DFT results

Si(001)/SiO2 interface, model 2, Si dangling bond (backed by three Si, a model of the Pb1 centre) near the interface, 1.1 Å from interface 2 on the Si side; HSE (remark: one site in one model; this method failed its lab check); vertical level above valence band of Si (charge +1 to 0): 0.30 eV; relaxation energy after the vertical transition (charge +1 to 0): 0.25 eV; vertical level above valence band of Si (charge 0 to +1): -0.18 eV; relaxation energy after the vertical transition (charge 0 to +1): 0.23 eV; mass-weighted displacement ΔQ between the charge states (+1/0): 2.2 amu^½ Å